Calculated properties

DFT-PBEsol gives Al substituting for Zn (next to 6 Ag and 2 Au) in AuAg5Zn6 (Cmmm) (1 in 18) a density of states within about 0.4 eV of the Fermi level of 0.238 states/eV per atom.

SCAN gives a neutral Si vacancy (V<sub>Si</sub>) in Pd<sub>2</sub>ZrSi<sub>2</sub> (I4/mmm, tetragonal) (25 atoms per supercell) a density of states within about 0.4 eV of the Fermi level of 0.511 states/eV per atom.

DFT (r2SCAN) gives Au<sub>2</sub>NpGe<sub>2</sub> (Fmmm, orthorhombic) (remark: not the ground state) a density of states within about 0.4 eV of the Fermi level of 0.327 states/eV per atom, a spin polarisation near the Fermi level of 20.56 % and a largest spin moment on one atom of 3.904 μB.

rev-vdW-DF2 predicts that a neutral Sr interstitial in SrCa2YSe4 (P2/m) (32-atom cell) has a density of states within about 0.4 eV of the Fermi level of 0.342 states/eV per atom.

DFT (r2SCAN) gives a neutral Ta vacancy (V<sub>Ta</sub>) (6-fold site) in Ta<sub>4</sub>B<sub>3</sub>Sn (P6<sub>3</sub>/mmc, hexagonal) (48 atoms per supercell) a density of states within about 0.4 eV of the Fermi level of 0.274 states/eV per atom.

DFT (LDA) predicts that Si<sub>7</sub>C<sub>3</sub> (I-4m2, tetragonal) has a density of states within about 0.4 eV of the Fermi level of 0.147 states/eV per atom.

DFT (LDA) gives Cu (Fm-3m) a density of states within about 0.4 eV of the Fermi level of 0.287 states/eV per atom.

DFT (r2SCAN) predicts that Ag<sub>4</sub>LaSi<sub>2</sub> (P2/m, monoclinic) has a density of states within about 0.4 eV of the Fermi level of 0.326 states/eV per atom.

vdW-DF2 predicts that an As-on-Si substitution (As<sub>Si</sub>) (site 5 of 5) in Ge<sub>5</sub>Si<sub>5</sub>C<sub>2</sub> (P1, triclinic) (1 out of 10) has a density of states within about 0.4 eV of the Fermi level of 0.185 states/eV per atom.

DFT-PBEsol gives RhV<sub>3</sub>Hf<sub>2</sub> (R-3m, rhombohedral) a density of states within about 0.4 eV of the Fermi level of 0.905 states/eV per atom.

hybrid DFT (HSE06) predicts that Cr<sub>9</sub>Mo<sub>4</sub> (R-3m, rhombohedral) has a density of states within about 0.4 eV of the Fermi level of 0.675 states/eV per atom.

DFT-PBEsol gives a B-on-C substitution (B<sub>C</sub>) in Sn<sub>2</sub>Ge<sub>3</sub>C (P3m1, trigonal) (1 out of 4) a density of states within about 0.4 eV of the Fermi level of 0.133 states/eV per atom.